Task: estimate the r²SCAN-D4/SMD//B3LYP-D4 result for the aqueous cleavage of the Si-O bond of Si(CH=CH2)(CH3)2-OSiH3 (a cluster model of a silylated oxide or low-k film) by HF (3 further explicit waters, etchant at 1 mol/L, associative path) (remark: this method missed its lab check; the change with temperature is unreliable).
Answer: log10 of the per-bond transition state theory rate in s⁻¹ at 80 °C in 1 M etchant -2.6

Q: What does harmonic transition-state theory on rev-vdW-DF2 give for the reaction Ru(chd)(CO)3* + O* → Ru(cyclo[CH2CHCHCHCHCH])(CO)3* + OH* on Ru(10-15) precovered with 5.9 O per nm² (1.69 nm² cell, chd: 1,3-cyclohexadiene) (remark: this method missed its lab check on clean surfaces' barriers; a ligand is bound by another atom than usual; the layer rearranges into a higher form than its reference, and a lower one may exist; an adsorbed state may be short-lived; the search may have missed a lower arrangement of the layer; may be too fast, as any rise to the separated fragments isn't counted)?
A: The log10 of the forward rate constant in s⁻¹ at 200 °C, per site at unit coverages is 0.8, the log10 of the forward rate constant in s⁻¹ at 300 °C, per site at unit coverages is 2.9 and the log10 of the forward rate constant in s⁻¹ at 400 °C, per site at unit coverages is 4.4.

Task: estimate the PBEsol on HSE06 geometries result for the sulfur-vacancy pair (S_{O}–v_{Si}) in quartz (SiO₂) in P3₂21 (q = +1, S = 1/2, approximately C1 symmetry) (remark: this charge is never the stable one).
Answer: total spin-up minus spin-down population of the O atoms 0.46 electrons, total spin-up minus spin-down population of the S atoms 0.52 electrons and total spin-up minus spin-down population of the Si atoms 0.02 electrons

Q: What does hybrid DFT (HSE06) give for interstitial Co in 4H-SiC in P63mc (4H polytype, charge +1, 2 unpaired electrons)?
A: The Co–C distance to the 3 nearest C neighbors is 2.11 Å, the k_stretch(Co–C) for the 3 nearest C atoms is 7.0 eV/Å², the Co–Si distance to the 3 nearest Si neighbors is 2.11 Å, the k_stretch(Co–Si) for the 3 nearest Si atoms is 11.8 eV/Å², the d(Co–C) for the 4th–6th nearest C atoms is 2.29 Å and the Co–C stretching force constant for the 4th to 6th nearest C atoms is 1.9 eV/Å².

Q: What does LAK on r²SCAN geometries give for an O atom (bonded to 1 In, 1 Ga and 1 Zn; 3.18 Å from the defect) at an O vacancy (charge 0; the missing O was bonded to 1 In, 2 Ga and 1 Zn; nearest metals In at 1.6 Å, Ga at 2.0 Å, Zn at 2.1 Å, Ga at 2.2 Å and Zn at 3.6 Å) in amorphous mixed oxide of indium, gallium and zinc in the atomic proportions 1:3:2 (remark: such values missed their lab check; a learned potential made the glass)?
A: The nuclear quadrupole coupling constant C_Q of ¹⁷O is 4.22 MHz.

Q: What does r²SCAN molecular dynamics give for one impact of a neutral 25 eV Cl atom on Si(100)-(2×1), with one F on each dimer atom (incident along the normal, on a line that passes 1.31 Å from Si 2.5 Å below the top and 0.63 Å from Si 3.9 Å below the top, slab at 0 K) (remark: one trajectory, not a mean)?
A: The Cl projectile depth at deepest penetration (from the topmost host atom, positive downward) is 4.48 Å, the projectile–F distance of closest approach is 2.14 Å, the projectile–Si distance of closest approach is 1.59 Å, the largest recoil energy imparted to any one silicon atom of the target is 10.36 eV and the largest recoil energy imparted to any one fluorine atom of the target is 0.39 eV.

Q: What does PBEsol ΔSCF on r²SCAN+rVV10 geometries give for a C atom (in C4H12NSi; bonded to 2 H, N and C; one of 2 alike) of the adsorbed product of the step O-H* + SiH2(NEt2)2 → O-SiH2(NEt2)* + HNEt2 on OH-terminated m-HfO₂(-111) (terminal OH: 2.3 nm⁻², bridging OH: 2.3 nm⁻²) (θ = 0.76 nm⁻²) (remark: its lab check passed, but had no case like this; the product may have lower forms)?
A: The C 1s BE (vs. E_vac of the adsorbate-free surface, one-point calibration to experiment) is 290.40 eV.

Task: estimate the rev-vdW-DF2 result for the reaction COOH* → CO* + OH* on Ir(100) (remark: this method missed its lab check).
Answer: intrinsic activation energy of the surface step, from the adsorbed reactant 0.54 eV

Q: What does HSE06 ΔSCF give for an O atom (bonded to 1 O at 1.45 Å and 2 Zn at 2.15 to 2.17 Å; bonded to the added O; 5.4 Å into the amorphous InGaZnO4 from the interface) at interstitial O (charge 0; 5.3 Å into the amorphous InGaZnO4 from the interface) in a stack of amorphous Al2O3 on amorphous InGaZnO4 (remark: atoms' shifts narrowly missed their lab check; one small model of the interface; includes a wider rearrangement of the stack)?
A: The O 1s core-level shift relative to the same atom in the defect-free structure is 1.58 eV.

Task: estimate the BEEF-vdW + harmonic transition-state theory on rescaled rev-vdW-DF2 geometries and vibrations result for inward transport of atomic fluorine at the ZrSi₂ (021) facet terminated by silicon (axes c < a < b, weakest-bound atom of a 9.8 F atoms/nm² adlayer (6 per cell), others kept on the surface, from its most stable surface site to its most stable site within 2.58 Å below the surface) (remark: not checked against measurements; a whole plane shifted sideways, so it may depend on the slab's size; the saddle leads to a state with another adatom moved).
Answer: log10 of the rate coefficient in 1/s at 200 °C -31.3, log10 of the rate coefficient in 1/s at 300 °C -23.6 and log10 of the rate coefficient in 1/s at 400 °C -18.3

Q: What does hybrid DFT (HSE06) give for an O vacancy in a stack of monoclinic HfO₂(001) sandwiched between Ti₃AlC(001) electrodes (N = 7.5×10¹³ cm⁻², m-HfO₂ site coordinated to 4 Hf, 9.3 Å from the electrode's outermost plane at interface 2) (remark: one site in one model; includes a false magnetism of the electrode; not checked against measurements)?
A: The E^f at E_F of the metal electrode, vs. O₂ molecules is 6.49 eV, the E_scav(O), this site → interstitial in the electrode interior (negative = exothermic) is 2.50 eV, the energy change on transferring O from this site to a pre-existing C vacancy in the gate metal (negative if favorable) is 1.22 eV and the energy change on moving this site's O atom to the closer interface (negative if energetically favorable) is 1.18 eV.

Task: estimate the LAK with a full core hole on r²SCAN geometries result for an O atom (of a hydroxyl; neighbours In at 2.10 Å (which has 5 O), In at 2.27 Å (6 O); H at 0.981 Å; 0.98 Å from the defect) at interstitial H (charge +1; as a hydroxyl; nearest metals In at 2.6 Å, In at 2.6 Å, In at 2.6 Å, In at 2.7 Å and In at 2.8 Å) in In₂O₃ in the amorphous state (smeared by 1 eV, energy axis anchored to the peak position measured for ZnO) (remark: such values missed their lab check; a learned potential made the glass).
Answer: O K-edge absorption onset at a cross section of 0.25 Mb 532.85 eV, spectral centroid E_c of the oxygen K-edge absorption in the range 528 to 548 eV 539.57 eV, X-ray absorption peak energy E_p (O K edge, 1st of 3 peaks) 538.7 eV, O K-edge absorption peak energy (2nd of 3 peaks) 542.6 eV and energy of the 3rd of 3 absorption maxima at the oxygen K edge 546.8 eV

Q: What does collision-limit rate theory on ωB97M-V//ωB97X-D3(BJ) give for the gas-phase protolysis Ir(acac)(CO)2 + CH3CH(CH3)OH → Ir(CH3CH(CH3)O)(CO)2 + Hacac (Hacac: acetylacetone (enol), acac: acetylacetonate) (remark: this method missed its lab check on rates; no saddle was found, and the real rate may be far lower)?
A: The upper bound on log10(k_∞/cm³ molecule⁻¹ s⁻¹) at 100 °C is -27.9, the upper bound on log10(k_∞/cm³ molecule⁻¹ s⁻¹) at 200 °C is -23.7, the upper bound on log10(k_∞/cm³ molecule⁻¹ s⁻¹) at 300 °C is -21.0 and the upper bound on log10(k_∞/cm³ molecule⁻¹ s⁻¹) at 400 °C is -19.0.

Task: estimate the r²SCAN+rVV10//rev-vdW-DF2 result for the reaction Al(C2H5)3* → Al(C2H5)2* + C2H5* on Al/Ni-terminated NiAl(110) precovered with 2.4 acac per nm² (1.64 nm² cell, acac: acetylacetonate) (remark: the same calculation in rev-vdW-DF2 missed its lab check on clean surfaces' barriers; it binds differently on the clean surface; the clean surface's cell may differ in width).
Answer: ΔΔE_TS (covered − clean, each vs. gas phase) 1.23 eV

Task: estimate the hybrid DFT (HSE06) result for Tc on In's site in zinc-blende InP in F-43m (in its lowest form at each charge).
Answer: thermodynamic transition level ε(+1/0) relative to the valence band maximum at a hydrostatic volumetric strain of -1.5% 0.369 eV, thermodynamic transition level ε(+1/0) relative to the valence band maximum at a hydrostatic volumetric strain of +1.5% 0.409 eV, (+1/0) charge transition level above the VBM at -2% biaxial strain in the (001) plane 0.296 eV, (+1/0) charge transition level above the VBM at +2% biaxial strain in the (001) plane 0.292 eV, ε(+1/0) − E_VBM under [110] uniaxial stress at -1% strain 0.332 eV and ε(+1/0) − E_VBM under [110] uniaxial stress at +1% strain 0.363 eV

Q: What does DD-RSH-CAM give for a substitutional bromine impurity at the oxygen site (Br_{O}) in cubic Dy₂O₃ (remark: a lower state may be missing; this method missed its lab check on levels)?
A: The luminescence band width at 300 K for capture of a hole by the defect with charge 0 is 0.65 eV.